Simulation summary

| Compound | Space group | Case | Functional | Result |
|---|---|---|---|---|
| Sr-Ca-Au compound SrCa2Au | No. 99 | (110) slab, 8.0 Å thick layer | PET-MAD-S 1.6 (machine-learned potential) | specific surface energy 0.5 J/m2 |
| 2H-tungsten diselenide | - | cerium at the tungsten position (CeW), 1/8 substitution | PET-OMat-S+D3(BJ) (machine-learned potential) | ΔE_sub 0.0 eV |